DFT results

[RPBE//rev-vdW-DF2] the reaction CHOH* → CH* + OH* on W(110): Ea from the adsorbed reactant = 0.03 eV
[r2SCAN+rVV10//rev-vdW-DF2] the reaction NiCp(NO)* → Ni(cyclo[CCHCHCHCH])(NO)* + H* on Si-terminated NiSi2(111) (remark: the same calculation in rev-vdW-DF2 missed its lab check; the barrier may be too low, as DFT didn't follow the whole path): Ea from the adsorbed reactant = 1.39 eV, saddle-point energy with respect to the gaseous reactant = -0.44 eV
[r2SCAN+rVV10//rev-vdW-DF2] *Ru(CH₂CHCHCH₂) → *Ru(CH₂CHCHCH) + *H over Ru(101̄1) (remark: the same calculation in rev-vdW-DF2 missed its lab check): Ea from the adsorbed reactant = 0.25 eV
[r2SCAN+rVV10//rev-vdW-DF2] the reaction (CH3)3CNH2* → (CH3)3CNH* + H* on Mo(321) (remark: the same calculation in rev-vdW-DF2 missed its lab check): Ea from the adsorbed reactant = 0.71 eV, saddle-point energy with respect to the gaseous reactant = -1.05 eV
[r2SCAN+rVV10//rev-vdW-DF2] CH₂OH* → CH₂* + OH* on Rh(211) (remark: the same calculation in rev-vdW-DF2 missed its lab check; the slab's lower magnetic state isn't used): Ea from the adsorbed reactant = 0.89 eV
[r2SCAN+rVV10//rev-vdW-DF2] the reaction SiH2CH2CHCH2* → SiHCH2CHCH2* + H* on Si-terminated IrSi(011) (axes b < a < c) (remark: the same calculation in rev-vdW-DF2 missed its lab check): Ea from the adsorbed reactant = 0.33 eV
[r2SCAN+rVV10//rev-vdW-DF2] Al–Cl bond cleavage in Al(N(CH₃)₂)2Cl* to give Al(N(CH₃)₂)2* and Cl* on the Al-terminated (110) surface of Al₃Ti (remark: the same calculation in rev-vdW-DF2 missed its lab check): Ea from the adsorbed reactant = 0.48 eV, saddle-point energy with respect to the gaseous reactant = -2.52 eV
[optB88-vdW//rev-vdW-DF2] CHCCHCHC* → CHCHC* + CHC* on the N-terminated ε-TaN(101̄1) surface (remark: the same calculation in rev-vdW-DF2 missed its lab check; the barrier may be far too high, as the path may not begin at the reactant's lowest pose): Ea from the adsorbed reactant = 1.34 eV
[r2SCAN+rVV10//rev-vdW-DF2] Al(Me-amd)I2(a) → AlI₂(a) + Me-amd(a) over NiAl(110) with Al/Ni termination, Me-amd: N,N'-dimethylacetamidinate (remark: the same calculation in rev-vdW-DF2 missed its lab check): Ea from the adsorbed reactant = 0.36 eV, saddle-point energy with respect to the gaseous reactant = -1.54 eV
[rev-vdW-DF2] the reaction RhCl3* → RhCl2* + Cl* on Si-terminated MnP-type RhSi(011) (axes b < a < c) (remark: this method missed its lab check; the barrier may be too low, as DFT didn't follow the whole path; it probably has a faster way to split): Ea from the adsorbed reactant = 0.38 eV, saddle-point energy with respect to the gaseous reactant = -4.41 eV
[optB88-vdW//rev-vdW-DF2] dissociation of adsorbed SiBrCl₂ into SiBrCl* and Cl* on Si-terminated t-MoSi₂(112) (tetragonal) (remark: the same calculation in rev-vdW-DF2 missed its lab check; the saddle is mainly another motion than the bond's breaking): Ea from the adsorbed reactant = 0.28 eV
[RPBE//rev-vdW-DF2] CH₃N(ads) → CH₂N(ads) + H(ads) on IrAl(110) with mixed Al/Ir termination: Ea from the adsorbed reactant = 0.89 eV
[r2SCAN+rVV10//rev-vdW-DF2] *BHCl₂ → *BHCl + *Cl over Cu(111) (remark: the same calculation in rev-vdW-DF2 missed its lab check): Ea from the adsorbed reactant = 0.19 eV, saddle-point energy with respect to the gaseous reactant = -0.88 eV
[optB88-vdW//rev-vdW-DF2] *CH₂NC(CH₃)NC → *CHNC(CH₃)NC + *H over Ni(111) (remark: the same calculation in rev-vdW-DF2 missed its lab check): Ea from the adsorbed reactant = 0.62 eV
[rev-vdW-DF2] AlH(CH₃)₂(ads) → Al(CH₃)₂(ads) + H(ads) on Al₃Sc(111) with mixed Al/Sc termination (remark: this method missed its lab check): Ea from the adsorbed reactant = 0.00 eV, saddle-point energy with respect to the gaseous reactant = -1.62 eV
[r2SCAN+rVV10//rev-vdW-DF2] splitting of CHCCH* into CHC* + CH* on the mixed nickel/silicon-terminated NiSi(111) surface (remark: the same calculation in rev-vdW-DF2 missed its lab check; the barrier may be too low, as DFT didn't follow the whole path): Ea from the adsorbed reactant = 1.88 eV